Zr4InAlC2 [P-6m2]
functional: PET-OMat-S (machine-learned potential)
remark: without LO-TO splitting
highest phonon wavenumber at q = 0 (without LO–TO splitting): 564 cm^-1